Formula, Space group, System, Functional, Remark, Result
Sr3SbO6, #148, "substitutional Ta on the Sr site (site 1 of 2), 1 in every 12 substituted", TM, doubtful: it includes the strain energy of another functional's geometry, substitutional energy -7.17 eV
Mg5In6Al, Immm, "(001) surface, 20.4 Å film", HSE06, -, computed bandgap 0.00 eV
Mg3GaSn4, #47, "substitutional Si on the Ga site, 1 in every 4 substituted", r2SCAN+SOC, -, "near-Fermi-level density of states (DOS, window half-width ≈ 0.4 eV) 0.410 states/eV per atom"
TaWCN, #187, -, r2SCAN+SOC, doubtful: it includes the strain energy of another functional's geometry, formation energy from the elements -0.61 eV atom⁻¹
La2Fe2Al2C(010) slab, #12, slab thickness = 6.3 Å, HSE06, -, "near-Fermi-level density of states (DOS, window half-width ≈ 0.2 eV) 0.594 states/eV per atom"
HfTiMoNi, F-43m, "(110) surface, 4.4 Å film", mBEEF, -, "near-Fermi-level density of states (DOS, window half-width ≈ 0.2 eV) 0.815 states/eV per atom"
HfNbSn2S8, #6, -, rVV10, -, incompressibility 36 GPa
AgVF6, R-3, "Au substituting for Ag, 1 in 4", HSEsol, -, computed largest spacing between adjacent energy levels near the Fermi level 1.922 eV; computed HOMO-LUMO gap 1.922 eV
Ba2TiTaO6, #225, -, r2SCAN+rVV10, doubtful, "near-Fermi-level density of states (DOS, window half-width ≈ 0.4 eV) 0.225 states/eV per atom"
ordered In0.25Al0.75P0.25As0.75, #6, "substitutional Se on the P site (site 2 of 2), 1 in every 4 substituted", PBEsol, -, computed largest spacing between adjacent energy levels near the Fermi level 1.143 eV; computed HOMO-LUMO gap 0.000 eV
CrPd9Cu2, #123, "neutral Pd vacancy defect (site 3 of 4), vs. pure elements, 48 atoms/cell", r2SCAN, not the ground state, E_form 1.29 eV
BeCdSn2As4, #82, "substitutional Si on the Sn site (site 2 of 2), 1 in every 8 substituted", r2SCAN, -, substitutional energy -0.02 eV
Sc2GeN, #166, "neutral antisite Ge on the N sublattice, 28 atoms/cell", r2SCAN, -, mean outward NN displacement Δr around the defect 0.241 Å; maximum atomic displacement in the host lattice 0.275 Å
Ir4Ni5, #139, -, r2SCAN, -, "near-Fermi-level density of states (DOS, window half-width ≈ 0.4 eV) 1.387 states/eV per atom"
HfZrCoSi2, #119, -, PET-OMat-S (machine-learned potential), -, elastic stiffness coefficient c44 38.91 GPa; Poisson's ratio (Voigt–Reuss–Hill average) 0.347; longitudinal sound speed in the polycrystalline material 5.254 km s⁻¹; polycrystalline transverse sound velocity 2.542 km s⁻¹; ΘD (elastic) 333.8 K
HfCuZn4, Cmmm, -, PBEsol, -, average volume per atom 14.6 Å3/atom